{"formula": "Ru4 Ti3 Zr1", "sg": "C2/m", "xc": "DFT-HSE06", "theoretical E_g [eV]": 0.0}
{"formula": "C6H22Br4N2Sn", "sg": "P-1", "case": "under 4 GPa pressure", "xc": "HSE06+D3(BJ)", "theoretical E_g [eV]": 5.4}